Within DFT (r2SCAN), Ba2PtTiO6 (No. 225) is found to have an EFG V_zz (Ba) of 0.00 ×10²¹ V/m², an EFG V_zz (Pt) of 0.00 ×10²¹ V/m², an EFG V_zz (Ti) of 0.00 ×10²¹ V/m², an EFG V_zz (O) of 13.2 ×10²¹ V/m², an O quadrupolar asymmetry parameter η_Q of 0.00 and a magnitude of e²qQ/h at the O site of 8.17 MHz.